Computed values

Crystal	System	Method	Remark	Result
clean InN(0001)-2×2 with In adatoms	neutral Ga atom on In's site, 1.30 nm² cell	r2SCAN+rVV10	this method missed its lab check; its electronic state is in doubt	segregation energy from the fifth atomic layer to an adatom's place (negative if favourable) 0.97 eV; segregation energy from the fifth atomic layer to the top atomic layer (a threefold site) (negative if favourable) 0.08 eV; segregation energy from the fifth atomic layer to the third atomic layer (negative if favourable) 0.01 eV
defective α-AlF3(01-12) surface with one AlF3 added as an ad-unit	reaction Al(HCOO)3* → Al(HCOO)3(g) at the added Al atom (originally bonded to 5 F), 1.92 nm^2 surface supercell	RPBE//r2SCAN+rVV10	not checked against measurements; a state may be metastable	desorption energy of the etch product 1.89 eV
gas-phase ion-pair formation e⁻ + YCl2(NHMe) → YCl(NHMe)⁺ + Cl⁻ + e⁻	-	B2GP-PLYP-D3(BJ)//ωB97X-D3(BJ)	not checked against measurements	thermochemical threshold energy at 0 K 7.76 eV
amorphous phase of InGaZnO4 (270 K/ps quench)	O atom (bonded to 2 In, 1 Ga and 1 Zn; to 2 In and 1 Ga without the defect; 4.00 Å from the defect) at interstitial H (charge +1; as a hydroxyl; nearest metals Zn at 2.6 Å, Zn at 2.6 Å, Zn at 2.7 Å, In at 2.9 Å and Ga at 3.1 Å)	HSE06 on r2SCAN geometries	such values missed their lab check; a learned potential made the glass	quadrupole coupling C_Q of ¹⁷O 3.15 MHz